DFT results

Task: estimate the rev-vdW-DF2 result for cleavage of Ni(CH2CHCH2)2* into Ni(CH2CHCH2)(CH2CCH2)* + H* on a δ-Ni2Si(100) slab (cell axes b < a < c) terminated by Ni and pre-covered by 13.4 Si per nm² (simulation cell of 1.05 nm² in the surface plane) (remark: this method missed its lab check on clean surfaces' barriers; the barrier may be far too high, as the path may not begin at the reactant's lowest pose; the surface itself rearranges; the clean surface was searched harder than the layer; DFT didn't follow the whole path; it binds differently on the clean surface).
Answer: ΔΔE_TS (covered − clean, each vs. gas phase) 0.76 eV

Task: estimate the DFT (r2SCAN) result for a pair of substitutional Mn and Cl atoms on the Cu sublattice of Cu in Fm-3m (supercell of 108 sites, pair distance 4.44 Å, ideal sites 4.37 Å apart, 2 shared host neighbours) (remark: this method missed its lab check on indium's pairs in Cu and Ag).
Answer: binding energy Eb (positive values indicate an attractive interaction) 0.012 eV

Task: estimate the optB86b-vdW on r2SCAN geometries result for Os_i diffusion in molybdenum carbide Mo2C in Pbcn (a < c < b) (remark: not checked against measurements).
Answer: diffusion barrier along [001] 0.53 eV, Em (3D) 1.44 eV and highest saddle-point energy along the Os diffusion path relative to bulk Os 6.58 eV

Task: estimate the DFT (r2SCAN) result for Hf_Si–Hf_Si in β-Si3N4 (minimum-energy configuration at every charge state) (remark: not checked against measurements).
Answer: lowest principal value of the force dipole tensor at defect charge q = 0 (positive when it dilates the crystal) 27.5 eV, middle principal value of the elastic dipole tensor Pij at q = 0 (positive = expands the crystal) 35.9 eV and largest principal value of the elastic dipole tensor in charge state 0 (positive for lattice expansion) 49.7 eV

Task: estimate the DFT (r2SCAN) result for a Zn atom (bonded to 4 O; 3.94 Å from the defect) at an O vacancy holding one H (charge +1; as H on metal; the missing O was bonded to 4 Zn; nearest metals Zn at 1.9 Å, Zn at 2.0 Å, Zn at 2.2 Å, Zn at 2.3 Å and Zn at 2.7 Å) in amorphous In-Zn-O with In:Zn = 1:5 (remark: such values missed their lab check; a learned potential made the glass).
Answer: ⁶⁷Zn C_Q 20.5 MHz and asymmetry parameter of the nuclear quadrupole interaction 0.89

Q: What does r2SCAN with a full core hole give for an O atom (neighbours In at 2.08 Å (which has 6 O), In at 2.09 Å (6 O), In at 2.16 Å (6 O)) in amorphous In-Ga-Zn oxide (In:Ga:Zn = 2:1:1) (defect-free, quenched sample 8, 1 eV broadening, energy scale calibrated to ZnO's measured peak) (remark: not checked against measurements; a learned potential made the glass)?
A: The O K-edge XANES peak height (absolute cross section, peak 1 of 2) is 1.06 Mb and the O K-edge XANES peak height (absolute cross section, 2nd of 2 peaks) is 0.78 Mb.

Q: What does LC-ωPBE-D3(BJ)/SMD//B3LYP-D4 give for the wet-etch step in which H3PO4 in water breaks the Ge-O bond of the SiGe cluster model GeH(SiH3)2-OH (3 added explicit waters, c(etchant) = 1 mol/L, along the associative path) (remark: this method missed its lab check; no saddle was found, so a constrained structure stands in for it)?
A: The relative free energy of TS2 at 25 °C (Ge-O cleavage, separated reactants taken as zero) is 8.8 kJ/mol.

Task: estimate the LAK on r2SCAN geometries result for an In atom (bonded to 6 O; 3.50 Å from the defect) at an O vacancy (charge 0; the missing O was bonded to 4 In; nearest metals In at 2.0 Å, In at 2.1 Å, In at 2.3 Å, In at 2.8 Å and In at 3.4 Å) in amorphous In2O3 (remark: such values missed their lab check, which had only other elements; a learned potential made the glass; the structure isn't a minimum in HSE06; it may ionize in a larger cell).
Answer: ¹¹⁵In quadrupole coupling C_Q (eQV_zz/h) 122 MHz

Q: What does PBEsol ΔSCF on r2SCAN+rVV10 geometries give for a C atom (in C6H19AlN3; bonded to 3 H and N; C-N 1.45 Å; one of 4 alike) of reacted Al(NMe2)3 (turned into C6H19AlN3 (with H from the slab, on O)) on OH/H-terminated Si(100)-(2×1) (one of each per dimer, all OH on the same side of the dimer row) (adsorbed at a surface density of 0.85 × 10¹⁴ per cm²) (remark: not checked against measurements; the surface is metastable, as it has a lower form; other products may be lower)?
A: The C 1s binding energy shift relative to C bonded to 3 H and N in gas-phase Al(NMe2)3 is -0.84 eV.

Q: What does r2SCAN+rVV10 give for ZrCp(NMe2)3 adsorbed on bare θ-TaN(0001), ending in Ta (molecular adsorption, coverage 1.12 nm⁻²) (remark: partly dissociated, with a bond stretched by over 18%; the surface is metastable, as it has a lower form; at best metastable, as a reacted form is lower in r2SCAN+rVV10)?
A: The E_def(surface) is 0.45 eV, the adsorbate strain energy (distortion/interaction analysis) is 7.71 eV, the interaction energy between the deformed adsorbate and the deformed surface is -13.54 eV and the Ec^nl contribution to E_ads is -1.57 eV.

Q: What does DFT (r2SCAN) give for W at the Cu(111)/TiN(111) coincidence interface with N-terminated TiN (Γ = 1/0.66 atoms/nm², 4:3 interface supercell, twisted by 30°, TiN lattice strained -2.4% and -2.4%) (remark: not checked against measurements; an idealized interface, with no sites tried inside the TiN; the two sides sheared, so it depends on the coverage)?
A: The impurity segregation energy from substitutional solution in bulk copper, energetically most favourable site (negative if bound) is -1.69 eV.

Task: estimate the LAK on r2SCAN geometries result for a Ga atom (bonded to 4 O; 3.74 Å from the defect) at an O vacancy (charge 0; the missing O was bonded to 3 In; nearest metals In at 1.7 Å, In at 2.0 Å, In at 2.3 Å, Ga at 3.0 Å and Ga at 3.5 Å) in non-crystalline In–Ga–Zn oxide with [In]:[Ga]:[Zn] = 3:2:1 (remark: such values missed their lab check; a learned potential made the glass).
Answer: ⁷¹Ga quadrupolar coupling constant C_Q -16.8 MHz

Q: What does PW6B95-D3(BJ)//ωB97X-D3(BJ) give for the gas-phase ligand exchange ZrCl4 + BBr3 → ZrBrCl3 + BBr2Cl (remark: not checked against measurements)?
A: The relative enthalpy ΔH of the singlet TS in step 1 of 2 at 298 K (separated reactants as zero) is 6.9 kJ/mol.

Task: estimate the r2SCAN on HSE06 geometries result for Hf_Zr–Ge_Zr in monoclinic ZrO2 in P2_1/c (charge -1, spin 1/2, about C1 symmetry, nucleus: O with 3 Zr at 2.10 to 2.21 Å, 2.46 Å from the atom with the most spin) (remark: this charge is never the stable one).
Answer: oxygen-17 quadrupole coupling constant (QCC) -0.91 MHz and spin-up minus spin-down electron count in the atom's Voronoi cell 0.059 electrons

Q: What does TASK give for interstitial H near the interface of SiO2 on Ge(001) (7.2 Å into the Ge from interface 2, bonded to 2 Ge at charge +1, bonded to 1 Ge at charge -1) (remark: one site in one model; a metastable level in HSE06; the same calculation in HSE06 missed its lab check)?
A: The energy of the +1/0 charge transition level above the valence-band maximum of germanium is 0.35 eV and the energy of the 0/-1 charge transition level above the valence-band maximum of germanium is 0.34 eV.

Task: estimate the r2SCAN+rVV10 result for OH adsorbed on α-quartz SiO2(10-10) with 7.6 vicinal silanols per nm² (coverage 0.76 per nm², intact).
Answer: shortest O-H···O hydrogen bond length, from surface H to acceptor O 1.62 Å and maximum change in O–H bond length upon adsorption -0.002 Å

Q: What does r2SCAN+rVV10 give for the band of the twist of BH2 bonded to two Ge (mixed with the wag of H bonded to B and Ge; one mode per cell) at the reacting site after the step B2H6(g) → BH3* + BH3(g) (at the two atoms of one dimer (bare Ge and bare Ge)) on otherwise H-covered Ge(001)-2×1 (2.6 nm² cell) (remark: the product may have lower forms)?
A: The contribution of the assigned motion to the band is 57 %.

Q: What does ωB97M-V/C-PCM//B3LYP-D4 give for the aqueous cleavage of the B-O bond of B(OH)F-OSi(OH)3 (a cluster model of borosilicate glass) by HO2⁻ (keeping its O-O bond) (extra explicit waters: 3, etchant: 1 M, mechanism: associative, path: alternative to the lowest found) (remark: this method missed its lab check)?
A: The Gibbs free energy of activation ΔG‡ at 25 °C for the greatest climb from the reactants or any previously reached minimum is 85.4 kJ/mol.

Task: estimate the DFT (r2SCAN) result for N_O–Al_Si in Si2N2O in Cmc2_1 (minimum-energy configuration at every charge state) (remark: the pair may not be bound; not checked against measurements).
Answer: minimum principal component of the elastic dipole tensor, charge state -2, Fermi level at the valence band maximum (positive for expansion) 6.3 eV, intermediate principal value of the elastic dipole tensor (positive = expansive) for charge state -2, Fermi level at the VBM 10.6 eV and largest principal value of the elastic dipole tensor in charge state -2 with the Fermi level at the VBM (positive for lattice expansion) 18.1 eV

Task: estimate the LAK on r2SCAN geometries result for Pb-doped GaAs (F-43m, 6.25% of Ga sites substituted, 1.4×10²¹ cm⁻³) (periodically doped with neutral impurities, r2SCAN cell parameters from before doping, excluding SOC) (remark: not checked against measurements; a negative gap means that bands overlap; its carriers are neither clearly free nor bound).
Answer: calculated HOMO–LUMO gap of the doped supercell over the sampled k-points -0.255 eV

Q: What does DFT (r2SCAN) give for an O atom (bonded to 1 In and 2 Ga; 3.88 Å from the defect) at an O vacancy (charge +2; the missing O was bonded to 1 In and 2 Ga; nearest metals Ga at 1.8 Å, In at 2.1 Å, Ga at 2.6 Å, Ga at 3.2 Å and In at 3.3 Å) in amorphous In-Ga-O with In:Ga = 1:2 (remark: not checked against measurements; a learned potential made the glass; includes a lasting rearrangement of the glass; without the cell's charged background, about 0.2 eV higher per unit of positive charge; with the core hole its sign may differ)?
A: The initial-state O 1s core-level binding energy shift relative to the O average in the defect-free film is 0.50 eV and the initial-state oxygen 1s core-electron binding energy minus that of the same atom without the defect is -0.07 eV.

Task: estimate the rev-vdW-DF2 result for η2-CuAl(001) (Al/Cu-terminated, axes b < c < a) with a CN adlayer (simulation cell of 1.23 nm² in the surface plane) (remark: not checked against measurements; the surface itself rearranges; at best metastable in rev-vdW-DF2; may be far too high, as forms that rebuild the surface were set aside).
Answer: ΔEf per adsorbate at θ = 8.1 nm⁻² (ref. CH4(g), NH3(g), H2(g)) 2.47 eV and ΔEf per adsorbate at θ = 10.6 nm⁻² (ref. CH4(g), NH3(g), H2(g)) 2.82 eV

Q: What does r2SCAN+rVV10 on rescaled rev-vdW-DF2 geometries give for Sc in place of one Al atom 5.4 Å below the Al-terminated Al3Ti(110) surface (remark: the same calculation in rev-vdW-DF2 missed its lab check on pure metals)?
A: The formation energy of substitutional Sc on the Al site (referenced to the elemental solids) is 1.17 eV.

Q: What does DFT (PBEsol) give for Ti_Ta in the TiN(001)/a-Ta2O5/TiN(001) stack with 5.2 excess O per nm² (2.6 Å from the outermost electrode layer at interface 1, site with 1 N + 6 O nearest neighbours, areal density 8.6×10¹³ cm⁻²) (remark: one site in one model; only its sign was checked against measurements)?
A: The electron barrier shift (positive for an increase in effective work function) is 0.14 eV.